Computed values

* bare Ir(111) slab, C atom (in C8H13Pt; bonded to 3 C) of the adsorbed product of the step Pt(MeCp)Me3 → Pt(MeCp)Me2* + Me*, adsorbed at an areal density of 0.98/nm²: PBEsol ΔSCF on r²SCAN+rVV10 geometries (remark: not checked against measurements; the product may have lower forms) core-level C 1s binding-energy shift (relative to C bonded to 3 C and Pt in gaseous Pt(MeCp)Me3, after adding the adsorbate-free surface's work function) -1.39 eV
* bare α-Al2O3 (0001) substrate, C atom (bonded to 2 H, C and Al; C-C 1.54 Å, C-Al 2.00 Å) of intact adsorbed AlEt3, adsorbed at an areal density of 0.73/nm²: PBEsol ΔSCF on r²SCAN+rVV10 geometries (remark: not checked against measurements; at best metastable, as a reacted form is lower) C 1s core-level shift vs. C bonded to 2 H, C and Al in gas-phase Al(C2H5)3 -1.12 eV
* bare, unpassivated (-111) surface of the monoclinic polymorph of ZrO2, C atom (bonded to 2 H, N and C; one of 3 alike) of intact adsorbed Hf(NEtMe)4, adsorbed at an areal density of 0.75/nm²: HSE06 ΔSCF on r²SCAN+rVV10 geometries (remark: not checked against measurements) C 1s core-level shift with respect to C bound to 2 H, N and C in gaseous TEMAH -0.50 eV
* β-Si3N4 (0001) with surface densities of 6.0 nm⁻² for NH2 and 6.0 nm⁻² for NH, C atom (in C9H24HfN3; bonded to 3 H and C; one of 3 alike) of the adsorbed product of the step N-H* + Hf(NEtMe)4 → N-Hf(NEtMe)3* + HNEtMe, adsorbed at an areal density of 0.67/nm²: r²SCAN ΔSCF on r²SCAN+rVV10 geometries (remark: not checked against measurements; the product may have lower forms) C 1s binding energy shift relative to C bonded to 3 H and one C in gas-phase Hf(NEtMe)4 -1.40 eV, initial-state part of the C 1s shift (relative to C bonded to 3 H and C in gaseous Hf(NEtMe)4) -0.56 eV, final-state (screening) part of the C 1s shift (relative to C bonded to 3 H and C in gaseous Hf(NEtMe)4) -0.84 eV
* Ru(0001) with a quarter monolayer of atomic oxygen adsorbed at hcp hollows in a (2×2) arrangement, C atom (bonded to H, 2 C and Co, and to Ru of the surface) of intact adsorbed CoCp2, adsorbed at an areal density of 0.99/nm²: RPBE ΔSCF on r²SCAN+rVV10 geometries (remark: not checked against measurements) shift in C 1s core ionisation energy (binding energy plus adsorbate-free surface work function) relative to carbon attached to 4 H in CH4 gas -0.92 eV
* bare TiN(100), C atom (bonded to 3 H and C) of intact adsorbed Pt(MeCp)Me3, coverage 0.86 per nm²: RPBE ΔSCF on r²SCAN+rVV10 geometries (remark: not checked against measurements; partly dissociated, with a bond stretched by over 18%) core-level C 1s binding-energy shift (relative to C bonded to 3 H and C in gaseous Pt(MeCp)Me3, after adding the adsorbate-free surface's work function) -2.41 eV
* clean CoSi2(111) with the surface stacking sequence Si/Co/Si, C atom (in CO; bonded to O, and to Co of the surface) of reacted Co(CO)3(NO) (split into C2CoNO3 (on Co and Si) and CO (on Co)), adsorbed at an areal density of 0.91/nm²: PBEsol ΔSCF on r²SCAN+rVV10 geometries (remark: not checked against measurements; other products may be lower) C 1s core-electron binding energy shift (ΔCEBE) from the C with bonded neighbours O and Co in Co(CO)3(NO) vapour, once the pre-adsorption work function is added to the surface value -2.60 eV
* amorphous SiO2 with 4.1 OH per nm², C atom (in C4H10AlO; bonded to H, O and 2 C) of reacted AlMe2(OiPr) (split into C4H10AlO (on O) and CH3 (on Si)), coverage 0.69 per nm²: r²SCAN ΔSCF on r²SCAN+rVV10 geometries (remark: not checked against measurements; one small patch, and a learned potential made the glass; the surface is metastable, as it has a lower form; other products may be lower) C 1s core-level shift (CLS) referenced to the C atom with H, O and 2 C neighbors in gas-phase Al(CH3)2(OiPr) 0.24 eV, initial-state part of the C 1s shift (relative to C bonded to H, O and 2 C in gaseous AlMe2(OiPr)) 0.83 eV, final-state (screening) part of the C 1s shift (relative to C bonded to H, O and 2 C in gaseous AlMe2(OiPr)) -0.59 eV
* 4H-silicon carbide in P63mc, hydrogen–magnesium defect pair (H(i)–Mg(Si)), 4H polytype, charge -1, on the Si site with 4 C at 1.88 to 1.89 Å, atom: C with 1 H at 1.09 Å, 3 Si at 1.87 to 1.88 Å and 1 Mg at 2.55 Å, 1.1 Å from the defect: HSE06 ΔSCF on r²SCAN geometries (remark: such values missed their lab check; it made C-H's shift too negative) C 1s core-level shift relative to the same site in the perfect crystal 0.03 eV, C 1s XPS chemical shift vs. the mean of all carbon sites in the defect-free crystal 0.06 eV
* bare, unpassivated (110) RuAl, C atom (bonded to H, 2 C and Hf) of intact adsorbed HfCp(NMe2)3, adsorbed at an areal density of 1.00/nm²: r²SCAN ΔSCF on r²SCAN+rVV10 geometries (remark: not checked against measurements; partly dissociated, with a bond stretched by over 18%; at best metastable, as a reacted form is lower) core-level C 1s binding-energy shift (relative to C bonded to H, 2 C and Hf in gaseous HfCp(NMe2)3, after adding the adsorbate-free surface's work function) -1.68 eV, initial-state part of the C 1s shift (relative to C bonded to H, 2 C and Hf in gaseous HfCp(NMe2)3, after adding the adsorbate-free surface's work function) 0.63 eV, final-state (screening) part of the C 1s shift (relative to C bonded to H, 2 C and Hf in gaseous HfCp(NMe2)3, after adding the adsorbate-free surface's work function) -2.31 eV
* OH- and H-passivated Si(100)-2×1 (one of each per dimer, OH lining one side of the row and H the other), C atom (in C4F5; bonded to 2 C and F) of reacted hexafluorobutadiene (split into C4F5 (on Si) and F (on Si)), adsorbed at an areal density of 0.85/nm²: HSE06 ΔSCF on r²SCAN+rVV10 geometries (remark: not checked against measurements; other products may be lower) core-level C 1s binding-energy shift (relative to C bonded to 2 C and F in gaseous C4F6) -2.02 eV
* bare Mo(110), C atom (bonded to 2 O and C, and to Mo of the surface) of intact adsorbed acetic acid, coverage 0.89 per nm²: r²SCAN ΔSCF on r²SCAN+rVV10 geometries (remark: not checked against measurements) ΔBE(C 1s) vs. C bonded to 2 O and C in AcOH(g) after adding Φ of the adsorbate-free surface -4.04 eV, carbon 1s binding energy shift excluding final-state relaxation (measured from C with 2 O and one C as bonded neighbours in AcOH vapour, aligned to the vacuum level by adding the adsorbate-free work function) 0.04 eV, core-hole screening contribution to the C 1s XPS shift from C coordinated to 2 O and C in AcOH vapor with the pre-adsorption surface work function added -4.08 eV
* bare Al(111), C atom (in C2H6N; bonded to 3 H and N; one of 2 alike) of the adsorbed product of the step SiMe3* → SiMe2* + Me* (earlier: SiMe3(NMe2) dissociates at its bond to NMe2), coverage 0.91 per nm²: RPBE ΔSCF on r²SCAN+rVV10 geometries (remark: not checked against measurements; the product may have lower forms) C 1s core-level shift vs. C bound to 3 H and N in gas-phase DMATMS after adding the work function of the adsorbate-free surface -1.38 eV
* SiO2 on the polar faces of 4H-SiC (model 2), C atom (bonded to 4 Si at 1.74 to 1.84 Å; 2.2 Å from the defect's centre; 1.8 Å into the 4H-SiC from the interface at the Si face (0001) of 4H-SiC) at a C dangling bond (backed by three Si, a C adatom over a second-layer C) (charge 0; spin moment 1 μB; 0.4 Å into the amorphous SiO2 from the interface at the Si face (0001) of 4H-SiC) in a stack: r²SCAN ΔSCF on HSE06 geometries (remark: atoms' shifts narrowly missed their lab check; one small model of the interface; the mean of any spin-split line) C 1s core-level shift (CLS) referenced to the average binding energy inside the 4H-SiC with the defect absent -1.07 eV
* bare Co(0001), C atom (bonded to 3 H and C) of intact adsorbed EtSH, coverage 1.19 per nm²: PBEsol ΔSCF on r²SCAN+rVV10 geometries (remark: not checked against measurements; at best metastable, as a reacted form is lower; the hole is probably overscreened in this small cell) core-level C 1s binding-energy shift (relative to C bonded to 3 H and C in gaseous EtSH, after adding the adsorbate-free surface's work function) -0.59 eV
* hydroxylated monoclinic HfO2(-111), with 2.3 terminal OH and 2.3 bridging OH per nm², C atom (in C12H14Hf; bonded to 3 H and C; 2.4 Å above the adsorbate-free surface's top heavy atom) of the adsorbed product of the step O-H* + O-Hf(MeCp)2(OMe)* → (O)2Hf(MeCp)2* + MeOH (earlier: Hf(MeCp)2Me(OMe) binds at O-H and loses Me as CH4), coverage 0.76 per nm²: PBEsol ΔSCF on r²SCAN+rVV10 geometries (remark: not checked against measurements; the product may have lower forms) core-level C 1s binding-energy shift (relative to C bonded to 3 H and C in gaseous Hf(MeCp)2Me(OMe)) -0.36 eV
* am-InGaZnO4 with a surface OH concentration of 6.9 per nm², C atom (bonded to O and 2 C, and to O of the surface) of intact adsorbed hexafluoroacetylacetone (enol), adsorbed at an areal density of 0.86/nm²: r²SCAN ΔSCF on r²SCAN+rVV10 geometries (remark: not checked against measurements; one small patch, and a learned potential made the glass; the surface is metastable, as it has a lower form; at best metastable, as a reacted form is lower; a bond of the surface opens) C 1s core-level shift vs. gas-phase hexafluoroacetylacetone (reference C bonded to O and 2 C, 1.23, 1.43 and 1.54 Å from its non-H neighbours) -0.95 eV, initial-state part of the C 1s shift (relative to C bonded to O and 2 C in gaseous Hhfac, 1.23, 1.43 and 1.54 Å from its heavy neighbours) 0.08 eV, final-state (screening) part of the C 1s shift (relative to C bonded to O and 2 C in gaseous Hhfac, 1.23, 1.43 and 1.54 Å from its heavy neighbours) -1.03 eV
* monoclinic gallium oxide, nitrogen–carbon defect pair (N(O)–C(O)), charge +3, on the O site with 3 Ga at 1.84 to 1.94 Å, atom: C with 1 N at 1.29 Å, 1 O at 1.38 Å and 1 Ga at 2.05 Å, part of the defect: HSE06 ΔSCF on r²SCAN geometries (remark: such values missed their lab check) C 1s BE shift referenced to the C_i defect with charge +4 -4.35 eV
* bare, unpassivated (10-10) GaN, C atom (bonded to 2 O and C, and to N of the surface) of intact adsorbed acetic acid, adsorbed at an areal density of 1.01/nm²: r²SCAN ΔSCF on r²SCAN+rVV10 geometries (remark: not checked against measurements; at best metastable, as a reacted form is lower) C 1s BE shift (reference: C attached to C and 2 O in AcOH vapor) -2.63 eV, ΔBE_initial-state(C 1s) vs. C bonded to 2 O and C in AcOH(g) -0.16 eV, core-hole screening contribution to the C 1s binding energy shift with respect to C bound to 2 O and another C in gaseous AcOH -2.47 eV